the third intermediate in the aqueous cleavage of the Si-O bond of Si(OSiH3)F2-OSiH3 (a cluster model of SiO2) by NH2OH (by its O) (3 further explicit waters, etchant at 1 mol/L, associative path; at this point: adduct) was studied in ωB97M-V/SMD//B3LYP-D4, where its WBI of the Si–O bond to the leaving group equals 0.56, its IAO charge on the central Si atom equals 1.89 e and its IAO charge on the leaving O equals -1.02 e.
Within ωB97M-V/SMD//B3LYP-D4, the second transition state in the aqueous cleavage of the Si-O bond of SiH-O at a corner of the cage Si4O6, whose other corners bear H (a cluster model of hydrogen silsesquioxane) by OH⁻ (3 further explicit waters, etchant at 1 mol/L, associative path; at this point: 2 H transfers) is found to have a WBI of the Si–O bond to the leaving group of 0.55, an IAO charge on the central Si atom of 1.59 e and an IAO charge on the leaving O of -1.04 e.
Within ωB97M-V/SMD//B3LYP-D4, the second transition state in the aqueous cleavage of the Si-O bond of SiF3-OSi(CH3)3 (a cluster model of a silylated oxide or low-k film) by HF with H3O⁺ (3 further explicit waters, etchant at 1 mol/L, its parts already together, associative path; at this point: H transfer) is found to have a WBI of the Si–O bond to the leaving group of 0.59, an IAO charge on the central Si atom of 2.07 e and an IAO charge on the leaving O of -0.87 e.
the third transition state in the aqueous cleavage of the Si-O bond of SiF3-OSiH3 (a cluster model of SiO2) by water (3 further explicit waters, in pure water, associative path; at this point: Si-O breaks and H transfer) was studied in ωB97M-V/SMD//B3LYP-D4, where its WBI of the Si–O bond to the leaving group equals 0.13, its IAO charge on the central Si atom equals 2.08 e and its IAO charge on the leaving O equals -0.89 e.
the SiO2 cluster model Si(OSiH3)(OH)2-OSiH3 in the intermediate state of its Si–O bond-breaking reaction with HCl in water (3 further explicit waters, etchant at 1 mol/L, its parts already together, associative path; at this point: adduct) was studied in ωB97M-V/SMD//B3LYP-D4, where its WBI of the Si–O bond to the leaving group equals 0.41, its IAO charge on the central Si atom equals 1.77 e, its IAO charge on the leaving O equals -0.86 e and its new-bond Si–Cl Wiberg index equals 0.58.
the fourth transition state in the aqueous cleavage of the Si-O bond of Si(NH2)2(OH)-OSiH3 (a cluster model of silicon oxynitride) by acid hydrolysis with H3O⁺ (3 further explicit waters, etchant at 1 mol/L, associative path; at this point: Si-O forms) was studied in ωB97M-V/SMD//B3LYP-D4, where its WBI of the Si–O bond to the leaving group equals 0.65, its IAO charge on the central Si atom equals 1.82 e, its IAO charge on the leaving O equals -1.03 e and its WBI of the forming Si–O bond equals 0.16.
the fourth transition state in the aqueous cleavage of the Si-O bond of SiF3-OSi(OH)F2 (a cluster model of SiO2) by F⁻ (3 further explicit waters, etchant at 1 mol/L, associative path; at this point: Si-O breaks) was studied in ωB97M-V/SMD//B3LYP-D4 (remark: the vibrations don't confirm a saddle), where its WBI of the Si–O bond to the leaving group equals 0.14, its IAO charge on the central Si atom equals 2.01 e and its IAO charge on the leaving O equals -0.89 e.
Within ωB97M-V/SMD//B3LYP-D4, the intermediate in the aqueous cleavage of the Si-O bond of Si(CH3)3-OSi(OH)3 (a cluster model of a silylated oxide or low-k film) by HF with acetic acid (3 further explicit waters, etchant at 1 mol/L, its parts already together, associative path; at this point: adduct) is found to have a WBI of the Si–O bond to the leaving group of 0.42, an IAO charge on the central Si atom of 1.54 e, an IAO charge on the leaving O of -1.01 e and a new-bond Si–F Wiberg index of 0.33.
Within ωB97M-V/SMD//B3LYP-D4, the first transition state in the aqueous cleavage of the Si-O bond of Si(OH)3-OH by NH2OH (by its O) (3 further explicit waters, etchant at 1 mol/L, associative path; at this point: Si-O forms) is found to have a WBI of the Si–O bond to the leaving group of 0.76, an IAO charge on the central Si atom of 1.89 e, an IAO charge on the leaving O of -0.93 e and a WBI of the forming Si–O bond of 0.22.
Within ωB97M-V/SMD//B3LYP-D4, the second transition state in the aqueous cleavage of the Si-O bond of Si(OH)3-OSi(OH)3 (a cluster model of SiO2) by HF2⁻ (6 further explicit waters, etchant at 1 mol/L, associative path; at this point: Si-O breaks and H transfer) is found to have a WBI of the Si–O bond to the leaving group of 0.37, an IAO charge on the central Si atom of 1.92 e and an IAO charge on the leaving O of -0.92 e.
Within ωB97M-V/SMD//B3LYP-D4, the third transition state in the aqueous cleavage of the Si-O bond of Si(NHSiH3)(OSiH3)(OH)-OSiH3 (a cluster model of silicon oxynitride) by HF (3 further explicit waters, etchant at 1 mol/L, associative path; at this point: Si-O breaks) is found to have a WBI of the Si–O bond to the leaving group of 0.21, an IAO charge on the central Si atom of 1.89 e and an IAO charge on the leaving O of -0.86 e.
Within ωB97M-V/SMD//B3LYP-D4, the second transition state in the aqueous cleavage of the Si-O bond of Si(OSiH3)2F-OSiH3 (a cluster model of SiO2) by F⁻ with NH4⁺ (3 further explicit waters, etchant at 1 mol/L, its parts already together, associative path; at this point: Si-O forms) is found to have a WBI of the Si–O bond to the leaving group of 0.58, an IAO charge on the central Si atom of 1.92 e, an IAO charge on the leaving O of -1.01 e and a WBI of the forming Si–O bond of 0.06.
the intermediate in the aqueous cleavage of the Si-O bond of Si(CH=CH2)(OH)2-OSiH3 (a cluster model of a low-k film or a silane's monolayer) by acid hydrolysis with H3O⁺ (3 further explicit waters, etchant at 1 mol/L, associative path; at this point: adduct) was studied in ωB97M-V/SMD//B3LYP-D4, where its WBI of the Si–O bond to the leaving group equals 0.41, its IAO charge on the central Si atom equals 1.77 e and its IAO charge on the leaving O equals -0.84 e.
Within ωB97M-V/SMD//B3LYP-D4, the second intermediate in the aqueous cleavage of the Si-O bond of Si(OH)F2-OSiH3 (a cluster model of SiO2) by F⁻ (3 further explicit waters, etchant at 1 mol/L, associative path; at this point: adduct) is found to have a WBI of the Si–O bond to the leaving group of 0.58, an IAO charge on the central Si atom of 1.94 e and an IAO charge on the leaving O of -1.04 e.
Within ωB97M-V/SMD//B3LYP-D4, the transition state in the aqueous cleavage of the Si-O bond of Si(CH3)3-OSi(OH)3 (a cluster model of a silylated oxide or low-k film) by H2F3⁻ (3 further explicit waters, etchant at 1 mol/L, direct path with no adduct; at this point: Si-F forms, Si-O breaks and 2 H transfers) is found to have a WBI of the Si–O bond to the leaving group of 0.44, an IAO charge on the central Si atom of 1.52 e, an IAO charge on the leaving O of -0.91 e and a WBI of the forming Si–F bond of 0.22.
Within ωB97M-V/SMD//B3LYP-D4, the intermediate in the aqueous cleavage of the Si-O bond of Si(OH)2F-OSi(OH)3 (a cluster model of SiO2) by HO2⁻ (keeping its O-O bond) (3 further explicit waters, etchant at 1 mol/L, associative path; at this point: adduct) is found to have a WBI of the Si–O bond to the leaving group of 0.65, an IAO charge on the central Si atom of 1.91 e and an IAO charge on the leaving O of -1.02 e.
Within ωB97M-V/SMD//B3LYP-D4, the fourth intermediate in the aqueous cleavage of the Si-O bond of Si(OH)F2-OSiH3 (a cluster model of SiO2) by H2F3⁻ (3 further explicit waters, etchant at 1 mol/L, associative path; at this point: adduct) is found to have a WBI of the Si–O bond to the leaving group of 0.43, an IAO charge on the central Si atom of 1.99 e and an IAO charge on the leaving O of -0.88 e.
the fourth transition state in the aqueous cleavage of the Si-O bond of SiF3-OAs(OH)2 (a cluster model of arsenic-doped oxide) by F⁻ (3 further explicit waters, etchant at 1 mol/L, associative path; at this point: Si-O breaks) was studied in ωB97M-V/SMD//B3LYP-D4, where its WBI of the Si–O bond to the leaving group equals 0.11, its IAO charge on the central Si atom equals 2.02 e and its IAO charge on the leaving O equals -0.83 e.
the third transition state in the aqueous cleavage of the Si-O bond of Si(OH)F2-OH by acid hydrolysis with H3O⁺ (3 further explicit waters, etchant at 1 mol/L, associative path; at this point: H transfer) was studied in ωB97M-V/SMD//B3LYP-D4, where its WBI of the Si–O bond to the leaving group equals 0.40, its IAO charge on the central Si atom equals 2.01 e and its IAO charge on the leaving O equals -0.69 e.
the second intermediate in the aqueous cleavage of the Si-O bond of SiF3-OAs(OH)2 (a cluster model of arsenic-doped oxide) by water (helped by H3PO4) (3 further explicit waters, etchant at 1 mol/L, associative path; at this point: adduct) was studied in ωB97M-V/SMD//B3LYP-D4, where its WBI of the Si–O bond to the leaving group equals 0.68, its IAO charge on the central Si atom equals 1.99 e and its IAO charge on the leaving O equals -0.94 e.
Within ωB97M-V/SMD//B3LYP-D4, the first intermediate in the aqueous cleavage of the Si-O bond of SiF3-OSiH3 (a cluster model of SiO2) by two HF (3 further explicit waters, etchant at 1 mol/L, its parts already together, associative path; at this point: adduct) is found to have a WBI of the Si–O bond to the leaving group of 0.67, an IAO charge on the central Si atom of 2.05 e and an IAO charge on the leaving O of -1.01 e.
Within ωB97M-V/SMD//B3LYP-D4, the first transition state in the aqueous cleavage of the Si-O bond of SiF3-OSiH3 (a cluster model of SiO2) by H3PO4 with H3O⁺ (3 further explicit waters, etchant at 1 mol/L, its parts already together, associative path; at this point: Si-O forms) is found to have a WBI of the Si–O bond to the leaving group of 0.76, an IAO charge on the central Si atom of 2.06 e, an IAO charge on the leaving O of -1.02 e and a WBI of the forming Si–O bond of 0.23.
Within ωB97M-V/SMD//B3LYP-D4, the second transition state in the aqueous cleavage of the Si-O bond of Si(OH)3-OSi(OH)3 (a cluster model of SiO2) by H2F3⁻ (3 further explicit waters, etchant at 1 mol/L, associative path; at this point: Si-O breaks and H transfer) is found to have a WBI of the Si–O bond to the leaving group of 0.36, an IAO charge on the central Si atom of 1.93 e and an IAO charge on the leaving O of -0.92 e.
the intermediate in the aqueous cleavage of the Si-O bond of Si(CH3)3-OSi(OH)3 (a cluster model of a silylated oxide or low-k film) by HF (3 further explicit waters, etchant at 1 mol/L, associative path; at this point: adduct) was studied in ωB97M-V/SMD//B3LYP-D4, where its WBI of the Si–O bond to the leaving group equals 0.47, its IAO charge on the central Si atom equals 1.55 e, its IAO charge on the leaving O equals -1.04 e and its new-bond Si–F Wiberg index equals 0.31.